Simulation summary

1. orthorhombic Ba4Pt8AsP3 (space group C222): r2SCAN mean distance from As to its 4 nearest neighbours 2.435 Å